Simulation summary

Ga2FeMn (P4/mmm, no. 123) / r²SCAN / total magnetic moment per atom: 0.18 Bohr magnetons per atom
Mg2SiO4 (I-42d) / r²SCAN / total magnetic moment per atom: 0.00 Bohr magnetons per atom
Cu2Pt2Mn4N (P4/mmm, no. 123) / r²SCAN / total magnetic moment per atom: 0.00 Bohr magnetons per atom
AlB8 (R-3m, no. 166) / r²SCAN / total magnetic moment per atom: 0.00 Bohr magnetons per atom
Y2PtSe5 (P-1) / r²SCAN+rVV10 / total magnetic moment per atom: 0.00 Bohr magnetons per atom
TiRhYO5 (Pbam, no. 55) / r²SCAN / total magnetic moment per atom: 0.00 Bohr magnetons per atom
Ga3S4 (Pnnm, no. 58) / r²SCAN+rVV10 / total magnetic moment per atom: 0.00 Bohr magnetons per atom
RuSiO6 (P-3, no. 147) / r²SCAN+rVV10 / total magnetic moment per atom: 0.00 Bohr magnetons per atom
TiZnSb2O6 (I-42d, no. 122) / r²SCAN+rVV10 / total magnetic moment per atom: 0.00 Bohr magnetons per atom
Ru2TiO6 (P42/mnm, no. 136) / r²SCAN+U / total magnetic moment per atom: 0.00 Bohr magnetons per atom
Mn4Ti5 (P-31m, no. 162) / PBEsol / total magnetic moment per atom: 0.00 Bohr magnetons per atom
Ba4Bi2O (I4mm) / r²SCAN+rVV10 / total magnetic moment per atom: 0.00 Bohr magnetons per atom